First-principles data

Q: What does the study of adsorption in the RPA (on RPBE's orbitals and structures) give for the (111) surface of NiSi2 (Fm-3m) (sites: 2)?
A: The energy of CO on one atom less that at its best other site, in the RPA is -0.14 eV.

Q: What does r2SCAN+rVV10 give for As₄Ga₅ (100) (I-4m2, tetragonal)?
A: The surface energy is 0.8 J/m2.

Q: What does DFT (r2SCAN) give for ScNbCN (R3m)?
A: The computed band gap is 0.0 eV.

Task: estimate the DFT (r2SCAN) result for CoPd₂Pt₂ (11-2) (P2/m, monoclinic).
Answer: surface energy 1.6 J/m2

Task: estimate the DFT (r2SCAN) result for CuIr (P4/nmm, tetragonal).
Answer: formation energy 0.0 eV/atom

Q: What does DFT (PBEsol) give for As₃OZr₅ (P6₃/mcm, hexagonal)?
A: The formation energy is -1.5 eV/atom.

Q: What does DFT (r2SCAN) give for Ni6Pt24PbBi (P4/mmm)?
A: The volume is 15 Å³/atom.

Task: estimate the DFT (r2SCAN) result for Cl₂Cs₂I₂Mg (I4/mmm, tetragonal).
Answer: bulk modulus 16 GPa

Task: estimate the DFT (r2SCAN) result for Ag₂Lu₅Na₃O₁₀ (R-3m, rhombohedral).
Answer: net magnetic moment 0.0 μB/atom

Task: estimate the DFT (r2SCAN) result for SnSrTe₂ (R-3m, rhombohedral).
Answer: formation energy -1.1 eV/atom

Q: What does hybrid DFT (HSE06) give for ordered In₀.₂₅Ga₀.₇₅Sb₀.₇₅As₀.₂₅ (Pmn2₁, orthorhombic)?
A: The computed band gap with spin-orbit coupling is 0.28 eV and the energy above competing phases is 37 meV/atom.

Q: What does DFT (r2SCAN) give for Pt₃Ta (Pmmn, orthorhombic)?
A: The shear modulus is 114 GPa and the Young's modulus is 302 GPa.

Q: What does DFT (r2SCAN) give for Ba₃N₂O₁₂Si₆ (P-3, trigonal)?
A: The shear modulus is 47 GPa and the Young's modulus is 118 GPa.

Q: What does DFT (r2SCAN) give for Nd₄O₇Se₃Si₂ (I4₁/amd, tetragonal) (remark: 4f moments left out)?
A: The net magnetic moment is 0.0 μB/atom.

Task: estimate the DFT (r2SCAN) result for AgCu₂S₂TaTe₂ (P2, monoclinic).
Answer: electronic permittivity by r2SCAN 6.60

Task: estimate the DFT (r2SCAN) result for ThOs2P2 (P3221).
Answer: bulk modulus 201 GPa

Q: What does DFT (r2SCAN) give for SrGeF6 (P42/m)?
A: The computed band gap is 7.0 eV.

Task: estimate the DFT (r2SCAN) result for AgAlCd₂S₄ (I-42m, tetragonal).
Answer: volume 23 Å³/atom

Q: What does DFT (r2SCAN) give for B₂CCaMn₂ (I4/mmm, tetragonal)?
A: The net magnetic moment is 0.0 μB/atom.

Q: What does DFT (r2SCAN) give for BPd₅ (P2₁/c, monoclinic)?
A: The shear modulus is 43 GPa and the Young's modulus is 119 GPa.

Q: What does hybrid DFT (HSE06) give for Hf3Pt2CuInSn2 (Imm2)?
A: The computed band gap is 0.6 eV.

Task: estimate the DFT (r2SCAN) result for AsCdRb (P4/nmm, tetragonal).
Answer: electronic permittivity by r2SCAN 8.52

Task: estimate the DFT (r2SCAN) result for C₉Ta₆Yb₄ (P2/m, monoclinic).
Answer: net magnetic moment 0.0 μB/atom

Task: estimate the a search for surface states (r2SCAN+rVV10) result for Be₃MgTe₄ (I-42m, tetragonal) (face: (1 1 0)).
Answer: computed gap at the face 2.13 eV

Task: estimate the G₀W₀@r2SCAN result for Ba₂BiInS₅ (Cmc2₁, orthorhombic) (start: r²SCAN).
Answer: least direct gap by G0W0 from r2SCAN 3.04 eV and excess of the least direct gap over the band gap by G0W0 from r2SCAN 0.45 eV

Task: estimate the the study of doping limits (r2SCAN, against HSE06's band edges) result for Mg2GeO4 (Fd-3m).
Answer: p-type doping limit above the valence-band top 1.40 eV and n-type doping limit below the conduction-band bottom 0.15 eV

Q: What does DFT (r2SCAN) give for HfZr2CTe (Pnma)?
A: The density is 8.47 g/cm³, the energy above competing phases is 179 meV/atom, the cohesive energy is 6.25 eV/atom and the states at Fermi level is 0.57 per eV per atom.

Q: What does r2SCAN+rVV10 with the RPA's correction give for a neutral Bi vacancy in NaBiS2 (C2/m)?
A: The energy of a vacancy of Bi with the RPA's correction is 3.47 eV.

Task: estimate the diffusion Monte Carlo on cohesion (with LDA's fixed nodes) result for As₂Ca₃Mg₂Te₂ (R-3m, rhombohedral).
Answer: cohesive energy by diffusion Monte Carlo 3.69 eV per atom

Q: What does DFT (r2SCAN) give for W2Si (I4/mcm)?
A: The volume is 14 Å³/atom.

Q: What does DFT (r2SCAN) give for a neutral Fe vacancy in Fe4Ni5Al10 (P4/m)?
A: The change of the net moment by a vacancy is 1.57 μB.

Task: estimate the r2SCAN+rVV10 result for the (010) surface of GeSi19C20 (Pm).
Answer: semilocal electron affinity 3.30 eV and semilocal ionisation energy 5.84 eV